- Ni1 O4 V1 (C2/m, No. 12), +1.5% uniaxial deformation along [010]: PBEsol (remark: doubtful) volume 10.7 Å³/atom
- Ga1 Hg2 Na1 S1 Se3 (Cm, No. 8): r2SCAN density 5.829 g/cm³, mean distance to the nearest neighbour 2.460 Å, lattice constant a 8.991 Å, lattice constant b 8.854 Å, lattice constant c 7.003 Å, β of the conventional cell 128.8 °
- Si2 Sn1 Ti5 (I4/mcm, No. 140): r2SCAN volume 16.6 Å³/atom
- gahnite (zinc aluminate), +3.6% biaxial (111) strain at constant perpendicular cell length: r2SCANh calculated smallest direct gap 4.909 eV
- B1 In1 P2 (P-4m2, No. 115): r2SCAN+D3(BJ) volume 17.6 Å³/atom
- Nb6 Ta1 Zr1 (Amm2, No. 38): HSEsol density of states within about 0.2 eV of the Fermi level 1.099 states/eV per atom
- NiAgAs (F-43m): r2SCAN density of states within about 0.2 eV of the Fermi level 0.611 states/eV per atom, mean Fermi velocity 6.144 10⁵ m/s, shear modulus (Hill average) 7.04 GPa, Young's modulus (Hill average) 20.73 GPa, elastic constant C11 147.6 GPa, elastic constant C12 105.6 GPa
- lithium orthothiostannate (Li4SnS4) (I-42m, No. 121): PBEsol (remark: without LO-TO splitting) highest zone-center phonon frequency 394 cm-1
- HfRh (P4/mmm): PET-OMat-S (machine-learned potential) (remark: without LO-TO splitting) highest zone-center phonon frequency 142 cm-1
- C4 O1 Sn5 (Immm, No. 71), +3% isotropic strain within the (001) plane: HSE06 density of states within about 0.2 eV of the Fermi level 0.138 states/eV per atom, energy relative to the unstrained cell 25.19 meV/atom, mean in-plane stress, positive in tension 9.410 GPa
- Se2 Sn1 Zn1 (I-42d, No. 122): r2SCAN (remark: doubtful: it relaxed to a cell whose proportions differ from the given one's by over 8%) mean electron effective mass 0.39 m_e
- CaYCo2Al (Imm2): HSE06 (remark: doubtful: it relaxed to a cell whose proportions differ from the given one's by over 8%) formation energy 0.09 eV/atom